Li4SSe (space group P4/mmm)
functional: WC
calculated smallest direct gap: 2.937 eV